First-principles data

[DFT (r2SCAN)] PbCe₂ThGe₄O₁₆ (0 1 0) (C2, #5), on: anion: ΔE_ads (CH₃, anion site) = -0.71 eV